Calculated properties

## MgSc2V2O8 [C2]
DFT-HSE06 results
sizes of the largest moments within atomic spheres (V): 0.78 μB

## Ag3MnF8 [R-3]
DFT-HSE06 results
sizes of the largest moments within atomic spheres (Mn): 2.60 μB
sizes of the largest moments within atomic spheres (Ag): 0.23 μB
sizes of the largest moments within atomic spheres (F): 0.12 μB

## Sr2FeInO5 [Cmc21]
DFT-HSE06 results
sizes of the largest moments within atomic spheres (Fe): 3.76 μB
sizes of the largest moments within atomic spheres (O): 0.21 μB

## UBrF2 [Cmcm]
DFT-HSE06 results
sizes of the largest moments within atomic spheres (U): 2.57 μB

## Na2NiCrF7 [Imma]
DFT-HSE06 results
sizes of the largest moments within atomic spheres (Cr): 2.42 μB
sizes of the largest moments within atomic spheres (Ni): 1.75 μB

## alpha-PbNi(SeO3)2
DFT-HSE06 results
sizes of the largest moments within atomic spheres (Ni): 1.73 μB

## Cu2Fe3PdO8 [R-3m]
DFT-HSE06 results
sizes of the largest moments within atomic spheres (Fe): 4.03 μB
sizes of the largest moments within atomic spheres (Cu): 0.75 μB
sizes of the largest moments within atomic spheres (O): 0.22 μB

## VSb4O12 [P1]
DFT-HSE06 results
sizes of the largest moments within atomic spheres (V): 0.77 μB

## LiPtCl4 [C2/c]
DFT-HSE06 results
sizes of the largest moments within atomic spheres (Pt): 0.54 μB
sizes of the largest moments within atomic spheres (Cl): 0.15 μB

## KNpVBr6 [P-31c]
DFT-HSE06 results
sizes of the largest moments within atomic spheres (Np): 3.77 μB
sizes of the largest moments within atomic spheres (V): 2.60 μB

## Li6ReO6 [P-1]
DFT-HSE06 results
sizes of the largest moments within atomic spheres (Re): 0.43 μB

## BaCr(AsO4)2 [C2/m]
DFT-HSE06 results
sizes of the largest moments within atomic spheres (Cr): 1.70 μB

## K2AgMnBr5 [Cmc2_1]
DFT-HSE06 results
sizes of the largest moments within atomic spheres (Mn): 4.49 μB

## Nd3Ti4O12 [Pnma]
DFT-HSE06 results
remark: 4f moments left out
sizes of the largest moments within atomic spheres (Ti): 0.32 μB

## Ac2Cu2O5 [C2/m]
DFT-HSE06 results
sizes of the largest moments within atomic spheres (Cu): 0.63 μB

## NiPuBr6 [C2/m]
DFT-HSE06 results
sizes of the largest moments within atomic spheres (Pu): 4.14 μB
sizes of the largest moments within atomic spheres (Ni): 1.65 μB